crystal, space group, system, theory, ionization energy [eV]
NaY2Hf4C2N5, R-3m, (0001) slab, DFT (r2SCAN), 1.20